Calculated properties

compound; space group; system; method; remark; result
Ag2HgSiSe4; I-42m, no. 121; (103) surface plane, top layer Se, then Si, from the bulk band edges; r²SCAN+rVV10; -; ionization potential 5.61 eV
Cd2ZnSe3; Imm2, no. 44; cadmium interstitial; r²SCAN+rVV10 with HSE06 band edges; further charges may be stable; "transition level above valence band (+2/+1) 1.64 eV; transition level below conduction band (+2/+1) 0.07 eV; transition level above valence band (+1/0) 1.69 eV; transition level below conduction band (+1/0) 0.02 eV"
ordered Hf0.75Ti0.25N; R-3m, no. 166; (01-18) surface plane, top layer Hf3TiN4, then Hf3TiN4; r2SCAN; -; surface energy 1.59 J/m²
ErPdZn; P-62m, no. 189; (0001) surface plane, top layer Pd2Zn3, then Er3Pd; r2SCAN; -; work function 4.07 eV
monoclinic hafnium oxide; -; tantalum atom occupying a hafnium lattice site paired with a barium atom occupying a hafnium lattice site; r2SCAN; -; "binding energy (positive if they attract) (Ba_Hf(-2) + Ta_Hf(+1) → Ba_Hf–Ta_Hf(-1)) 0.62 eV; binding energy (positive if they attract) (Ba_Hf(-2) + Ta_Hf(0) → Ba_Hf–Ta_Hf(-2)) 0.26 eV; binding energy (positive if they attract) (Ba_Hf(-2) + Ta_Hf(-1) → Ba_Hf–Ta_Hf(-3)) -0.14 eV"
3C-SiC; F-43m; K on Si's site; HSE06; -; "zero phonon line (hole capture at charge 0) 1.40 eV; relaxation energy (hole capture at charge 0) 0.16 eV; emission peak if radiative (hole capture at charge 0) 1.25 eV; emission width at 300 K (hole capture at charge 0) 0.21 eV"
As2Se2S; C2/m, no. 12; selenium-on-arsenic antisite, 4i site at (0.11, 0, 0.42); HSE06; -; "transition level above valence band (+1/0) 0.46 eV; transition level below conduction band (+1/0) 0.65 eV; transition level above valence band (0/-1) 0.47 eV; transition level below conduction band (0/-1) 0.63 eV; transition level above valence band (-1/-3) 0.76 eV; transition level below conduction band (-1/-3) 0.35 eV"
Co2HfGa; Fm-3m, no. 225; (111) surface plane, top layer half a layer of Hf, then Co; r2SCAN; -; tensile surface stress averaged over directions 2.9 N/m